{"compound": "glassy TiSi2O6", "system": "one NO molecule, at one cell's bottleneck, in a ring of 2 Ti, 4 Si and 6 O atoms, centred 1.88 Å from the nearest atom of the undisturbed glass, closest contact N to O 2.46 Å", "method": "PBE0-D3(BJ) on r²SCAN+rVV10 geometries", "remark": "not checked against measurements; a learned potential made the glass; the search can miss sites where the gas takes an electron or reacts; counted from a lower form of the glass", "diffusion energy barrier ΔE_diff (top of the easiest pathway through the glass, with the lowest-energy site as zero) [eV]": 1.11}
{"compound": "glassy Hf2Si2O5N2", "system": "one He atom, at one cell's bottleneck, in a ring of 2 Hf, 2 Si, 2 N and 2 O atoms, centred 1.84 Å from the nearest atom of the undisturbed glass, closest contact He to O 2.06 Å", "method": "r²SCAN+rVV10", "remark": "not checked against measurements; a learned potential made the glass; a structure isn't fully relaxed", "diffusion energy barrier ΔE_diff (top of the easiest pathway through the glass, with the lowest-energy site as zero) [eV]": 1.58}
{"compound": "SiOₓ (amorphous, x = 1.75, cell formula Si40O70)", "system": "one He atom", "method": "r²SCAN+rVV10", "remark": "not checked against measurements; the glass is a bond-switching model; in some cells a structure isn't fully relaxed", "median diffusion activation energy E_D (5 cells, maximum along the most favourable pathway through the glass, measured from the most stable site) [eV]": 0.26, "E_top − E_site for diffusion, ZPE included (highest point of the easiest path through the glass above the lowest-energy site, 5-cell median) [eV]": 0.29}
{"compound": "glassy WO3", "system": "one N2 molecule", "method": "r²SCAN+rVV10", "remark": "not checked against measurements; a learned potential made the glass; its cells are open ones, with large voids; in some cells the gas only turns or shifts at the saddle, or a lower path may be missing, or the top is approximate, as no saddle converged, or what the saddle joins is unconfirmed, or counted from a lower form of the glass, or the barrier is only a lower bound for its path", "median diffusion activation energy E_D (3 cells, maximum along the most favourable pathway through the glass, measured from the most stable site) [eV]": 0.18, "E_top − E_site for diffusion, ZPE included (highest point of the easiest path through the glass above the lowest-energy site, 3-cell median) [eV]": 0.16}